Calculated properties

DFT (r2SCAN) run on U2V2O11 (P21/c) finished: elastic shear modulus = 21.3 GPa, elastic modulus (E) = 54.5 GPa, Poisson coefficient = 0.28, density ρ = 5.18 g/cm3, bulk modulus −V(∂P/∂V) = 18.9 GPa, universal anisotropy factor AU = 8.0; vs experiment: U2V2O11 (monoclinic): density = 5.6 g/cm³ (experimental density)
DFT (r2SCAN) run on FeCo3 (P4/mmm) finished: Fe local moment = 3.02 μ_B